DFT results

Formula, Symmetry, Case, Method, Theoretical direct band gap [eV]
cubic cesium hexafluoronickelate(IV), "Fm-3m, cubic", -, r2SCAN, 2.515
rhombohedral GaBP2, "R3m, rhombohedral", +2% biaxial strain in the (0001) plane, PBE0@PBE, 2.546